Simulation summary

TaZn8 [I4/mmm], (100) surface, 8.2 Å film
functional: HISS
remark: doubtful: it includes the strain energy of another functional's geometry
surface energy: 0.94 J/m²

Cd2 Te3 Zn1 [Cc, No. 9], (010) facet, d_slab = 13.5 Å
functional: r²SCAN+D3(BJ)-ATM
remark: doubtful: it includes the strain energy of another functional's geometry
surface energy: 0.37 J/m²

Ca1 Ni2 P4 [Fddd, No. 70], (010) facet, d_slab = 4.6 Å
functional: r²SCAN+rVV10
surface energy: 1.20 J/m²

La4Ga2Al [R-3m], (10-11) surface, 13.3 Å film
functional: WC
remark: doubtful: it includes the strain energy of another functional's geometry
surface energy: 0.94 J/m²

FeSi-type PdAl, (110) facet, d_slab = 13.7 Å
functional: optB88-vdW
remark: doubtful: it includes the strain energy of another functional's geometry
surface energy: 1.76 J/m²

Gd1 Si1 [Pnma, No. 62], (010) facet, d_slab = 7.7 Å
functional: DFT-r2SCAN
surface energy: 1.11 J/m²

Hf1 N5 Nb1 Zr3 [I4mm, No. 107], (110) facet, d_slab = 9.0 Å
functional: optPBE-vdW
remark: doubtful: it includes the strain energy of another functional's geometry
surface energy: 1.53 J/m²

In1 N1 Ti2 [R3m, No. 160], (11-20) facet, d_slab = 6.1 Å
functional: DFT-PBEsol
surface energy: 2.01 J/m²

Ga1 La4 Sb1 [C2/c, No. 15], (100) facet, d_slab = 8.2 Å
functional: DFT-HSE06
remark: doubtful: it includes the strain energy of another functional's geometry
surface energy: 1.02 J/m²

Fe10 Si1 [C2/m, No. 12], (100) facet, d_slab = 5.0 Å
functional: MACE-MPA-0 (machine-learned potential)
surface energy: 2.79 J/m²

Ni2 Sn1 Zr2 [P4₂/mnm, No. 136], (100) facet, d_slab = 14.0 Å
functional: DFT-PBEsol
surface energy: 2.08 J/m²

Sc3RhAl3Si2 [P-62m], (10-10) surface, 11.4 Å film
functional: SevenNet-l3i5 (machine-learned potential)
surface energy: 1.43 J/m²

AgCuZn2 [R-3m], (11-20) surface, 6.9 Å film
functional: MACE-MPA-0 (machine-learned potential)
surface energy: 0.89 J/m²

N3 Sc1 W1 [P2₁/m, No. 11], (010) facet, d_slab = 5.2 Å
functional: DFT-HSE06
surface energy: 1.58 J/m²

Fe3Si4 [C2/m], (010) surface, 3.6 Å film
functional: MS1
remark: doubtful: it includes the strain energy of another functional's geometry
surface energy: 1.77 J/m²

Ba1 Ga2 Ge2 [I4/mmm, No. 139], (100) facet, d_slab = 8.9 Å
functional: WC
remark: doubtful: it includes the strain energy of another functional's geometry
surface energy: 0.58 J/m²